intermetallic La$_6$Co$_2$Pd (No. 162) by r2SCAN+rVV10 → modulus of rigidity (G) 6.3 GPa, modulus of elasticity 17.1 GPa, Poisson coefficient 0.35, crystallographic density D$_x$ 6.12 g/cc, hydrostatic bulk modulus 18.9 GPa, elastic anisotropy index Aᵁ 3.9